- Cd$_5$Hg$_2$Te$_7$ (cadmium mercury telluride) (space group No. 160), (0001)-plane biaxial strain: +3%, cell clamped out of plane: DFT-r2SCAN average nearest-neighbor distance 2.881 angstrom, shortest Cd–neighbor distance in the first coordination shell 2.875 angstrom, distance from Cd to its farthest first-shell neighbor 2.906 angstrom
- ZrCoSi (space group Pnma), +2.4% biaxial strain in the (010) plane, other dimensions held: DFT-r2SCAN average nearest-neighbor distance 2.473 angstrom, shortest Si–neighbor distance in the first coordination shell 2.341 angstrom, distance from Si to its farthest first-shell neighbor 2.825 angstrom
- Zn$_2$Hg$_2$SeTe$_3$ (space group No. 156), cell parameters taken from Cd$_2$Hg$_2$SeTe$_3$: DFT-PBEsol average nearest-neighbor distance 2.728 angstrom, mean distance between the zinc site and the 4 closest atoms 2.742 angstrom
- Ag$_2$SiTe$_3$ (space group No. 8), strained +4.5% in shear between [100] and [010]: DFT-r2SCAN average nearest-neighbor distance 2.597 angstrom, shortest Te–neighbor distance in the first coordination shell 2.475 angstrom, distance from Te to its farthest first-shell neighbor 2.998 angstrom